With HSE06 on r2SCAN geometries, we obtain for a Zn atom (bonded to 4 O; 3.53 Å from the defect) at interstitial H (charge -1; as H on metal; nearest metals Ga at 1.5 Å, Zn at 2.6 Å, Ga at 3.0 Å, Ga at 3.0 Å and Ga at 3.1 Å) in a-In–Ga–Zn–O with cation ratio In:Ga:Zn = 1:3:2 (remark: such values missed their lab check; a learned potential made the glass; usually not the lowest form at this charge) a nuclear quadrupole coupling constant C_Q of ⁶⁷Zn of 22.0 MHz. With LAK ΔSCF on r2SCAN geometries, we obtain for a Ga atom (neighbours O at 1.83, 1.83, 1.85 and 1.91 Å; nearest metal Zn at 3.12 Å) in a-In–Ga–Zn–O with cation ratio In:Ga:Zn = 5:1:6 (defect-free, quenched sample 1) (remark: not checked against measurements; a learned potential made the glass) a XPS chemical shift ΔEb of the Ga 2p level relative to its mean in the defect-free film of -0.16 eV. Calculations on an O atom (bonded to 1 In, 1 Ga and 1 Zn; 3.04 Å from the defect) at an O vacancy holding two H (charge +2; as one H on metal and a hydroxyl; the missing O was bonded to 1 In, 1 Ga and 1 Zn; nearest metals Ga at 1.8 Å, Zn at 2.1 Å, In at 2.1 Å, Ga at 3.0 Å and Zn at 3.6 Å) in a-In–Ga–Zn–O with cation ratio In:Ga:Zn = 2:1:1 with r2SCAN (remark: such values missed their lab check; a learned potential made the glass; includes a lasting rearrangement of the glass) yield a ¹⁷O QCC (C_Q) of 4.48 MHz and an asymmetry ηQ of the quadrupole coupling tensor of 0.20. With r2SCAN ΔSCF on HSE06 geometries, we obtain for an O atom (bonded to 2 Si at 1.64 Å with an angle of 154°; 2.6 Å from the defect's centre; 3.5 Å into the amorphous Si4O5N2 from the interface) at an O vacancy (charge 0; 4.8 Å into the amorphous Si4O5N2 from the interface) in a stack of Si4O5N2 on (001)-oriented Si (remark: atoms' shifts narrowly missed their lab check; one small model of the interface) a defect-induced shift in the O 1s binding energy of the same atom of -0.28 eV. With r2SCAN + spin-orbit coupling + Boltzmann transport with a constant mean free path, we obtain for B20 RhSi (r2SCAN structure) (remark: not checked against measurements) a transverse orbital magnetoresistance ratio averaged over three axes for field times mean free path of 100 T nm of 2.1 %, a transverse orbital magnetoresistance ratio averaged over three axes for field times mean free path of 1000 T nm of 67 %, a relative resistivity change from orbital motion in a longitudinal magnetic field, averaged over three axes at Bℓ = 100 T nm of 0.32 % and a relative resistivity change from orbital motion in a longitudinal magnetic field, averaged over three axes at Bℓ = 1000 T nm of 3.9 %. Calculations on an H atom (neighbours In at 1.90 Å (which has 5 O), In at 1.97 Å (4 O); nearest O at 2.40 and 2.53 Å) at interstitial H (charge -1; as H on metal; nearest metals In at 1.9 Å, In at 2.0 Å, In at 3.2 Å, In at 3.4 Å and In at 3.5 Å) in amorphous ternary oxide containing indium and gallium in a mole ratio of 3 to 1 with LAK on r2SCAN geometries (remark: such values missed their lab check, which had only other elements; a learned potential made the glass; usually not the lowest form at this charge; the sign means little, as η is near 1) yield a ²H quadrupole coupling constant C_Q of 0.034 MHz and an asymmetry ηQ of the quadrupole coupling tensor of 0.94. Calculations on N on Si's site next to Sn on Si's site in diamond cubic Si (space group Fd-3m) (charge 0, spin 1/2, about C3v symmetry, nucleus: Sn with 3 Si at 2.54 Å and 1 N at 2.84 Å, part of the defect and with the most spin) with r2SCAN on HSE06 geometries (remark: the isotropic part lacks core polarization) yield an isotropic component of the tin-119 hyperfine tensor of -2212 MHz and a ¹¹⁹Sn dipolar hyperfine coupling T (A∥ = a_iso + 2T) of -291 MHz. Calculations on a single gas-phase pair of neutral He and Al atoms (lowest electronic state found) with scalar-relativistic r2SCAN yield an energy of the HOMO with the atoms 0.05 Å apart of -6.71 eV, an energy of the HOMO with the atoms 0.07 Å apart of -6.61 eV, an energy of the HOMO with the atoms 0.1 Å apart of -6.42 eV, an energy of the HOMO with the atoms 0.125 Å apart of -6.27 eV, an energy of the HOMO with the atoms 0.15 Å apart of -6.17 eV and an energy of the HOMO with the atoms 0.2 Å apart of -6.07 eV. With LDA on r2SCAN+rVV10 geometries, we obtain for V_O at a (10-10) 180° domain wall in wurtzite ZnO (the zigzag inversion boundary IDB*, charge +2, one defect per 101 Å² of wall) (remark: not checked against measurements; uncorrected for its images' field, which can attract the wall) a defect–wall interaction energy, with attraction counted as positive of 0.277 eV and an unsigned energy difference of the defect between the two domains of 0.000 eV. With B2GP-PLYP-D3(BJ)//ωB97X-D3(BJ), we obtain for the gas-phase ion-pair formation e⁻ + InMe2(StBu) → InMe(StBu)⁺ + CH3⁻ + e⁻ (remark: not checked against measurements) a 0 K thermochemical threshold energy of 8.66 eV. With HSE06, we obtain for an oxygen divacancy (Vac_O–Vac_O) in HfO4Zr (space group Pc) (an ordered alloy, in its lowest form at each charge) (remark: its two charges lie on unlike sites or axes; not checked against measurements) an ε(0/2−) − Ev of 4.96 eV, a dε(0/-2)/dP, referenced to the VBM of 11 meV/GPa and a pressure dependence of the (0/-2) level depth below EC, d(EC − ET)/dP of 0 meV/GPa. With RPBE, we obtain for V_Cu on the Al–Cu-terminated C2/m CuAl(001) surface (ideal cut, lowest-energy termination, cell with β = 125°) (remark: not checked against measurements) an E_f^eff at 300 °C (relative to stoichiometric bulk) of 0.22 eV. Calculations on the dissociative (e,2e) reaction of gas-phase VH4 leading to neutral VH3 and the H⁺ ion with r2SCAN-D4//ωB97X-D3(BJ) (remark: not checked against measurements) yield a 0 K thermochemical threshold energy of 15.40 eV. Calculations on an O atom (bonded to 4 In; 3.70 Å from the defect) at interstitial H (charge +1; as a hydroxyl; nearest metals Ga at 2.7 Å, In at 2.8 Å, In at 2.8 Å, In at 2.8 Å and Zn at 2.9 Å) in a-In–Ga–Zn–O with cation ratio In:Ga:Zn = 3:1:2 with HSE06 on r2SCAN geometries (remark: such values missed their lab check; a learned potential made the glass; includes a lasting rearrangement of the glass) yield a ¹⁷O QCC (C_Q) of -3.42 MHz. With rev-vdW-DF2, we obtain for the band of the skeletal bend at N bonded to two C and Hf (mixed with the skeletal bend at Hf bonded to Ge and three N; N-C stretch of CH3 bonded to N; the highest in wavenumber of 3 such; one mode per cell) at the reacting site after the step Ge-H* + Hf(NEtMe)4 → Ge-Hf(NEtMe)3* + HNEtMe on H-passivated Ge(100)-2×1 surface made up of H–Ge–Ge–H dimers (1.3 nm² cell) (remark: the product may have lower forms) a harmonic normal-mode frequency of 1113 cm-1. With DD-RSH-CAM, we obtain for substitutional K in cubic diamond (C) a nearest-neighbour distance dNN of K (neighbour: C), charge -2 of 1.91 Å and a distance of the K atom from the lattice site, charge -2 of 0.35 Å. Calculations on an In atom (bonded to 5 O at 2.06 to 2.24 Å) in amorphous InGaZnO4 quenched at 270 K/ps (defect-free, quenched sample 8) with LAK on r2SCAN geometries (remark: such values missed their lab check, which had only other elements; a learned potential made the glass; the sign means little, as η is near 1) yield a ¹¹⁵In C_Q of 95 MHz. Calculations on dissociative ionization of gas-phase GeHCl by electron impact to give GeH⁺ + Cl + 2e⁻ with CCSD(T)//ωB97X-D3(BJ) (remark: not checked against measurements) yield a 0 K thermochemical threshold energy of 11.75 eV. With PBEsol on HSE06 geometries, we obtain for Ru in an interstitial position in baddeleyite-type HfO2 (charge +2, spin 1, about Ci symmetry, nucleus: Hf with 7 O at 2.02 to 2.29 Å, 4.73 Å from the atom with the most spin, mean of 2 alike) (remark: the ground state is unsure) an integrated spin magnetization in the atom's Voronoi volume of 0.008 electrons. With r2SCAN+rVV10//rev-vdW-DF2, we obtain for the reaction CH2CHC* → CHCHC* + H* on Si/Ti-terminated C54-TiSi2(131) (axes a < b < c) (remark: not checked against measurements) a reaction energy for separately adsorbed reactants and products of 0.24 eV. Calculations on an isolated pair of neutral Al and Cs atoms (lowest electronic state found, spin-unrestricted) with scalar-relativistic r2SCAN yield a net number of unpaired spins at a separation of 0.6 Å of 2, a net number of unpaired spins at a separation of 0.7 Å of 2, a net number of unpaired spins at a separation of 0.8 Å of 4, a net number of unpaired spins at a separation of 0.9 Å of 4, a net number of unpaired spins at a separation of 1 Å of 4 and a net number of unpaired spins at a separation of 1.1 Å of 2. With r2SCAN+rVV10, we obtain for hydrogenated amorphous silicon carbide (SiC:H) with 42% H (remark: the glass is a bond-switching model) a specific mass of 1.98 g/cm3. With PBEsol + Landauer transport, we obtain for a symmetric Σ9 (221)[1-10] tilt boundary with Si-for-Ru substitution in RuAl (CsCl prototype) (1.25 solute atoms per nm²) (remark: the same calculation in r2SCAN missed its lab check on pure metals' clean boundaries; may not be converged) a solute-induced increase in specific grain boundary resistance of 0.251 fΩ m², an area-normalized resistance of 1.07 fΩ m², a mean electron reflectance of 59.6 % and a Landauer G/A of 0.5567 ×10¹⁵ S/m². With r2SCAN+rVV10, we obtain for Na-Ga co-doped wurtzite ZnO with 25% Na and 25% Ga on the cation sites (stress-free, one quasi-random Zn24Na12Ga12O48 cell) a cell volume normalised by the number of cation sites of 24.64 Å3, a ratio of lattice constants c/a of 1.586 and a mean wurtzite internal parameter u of 0.3831.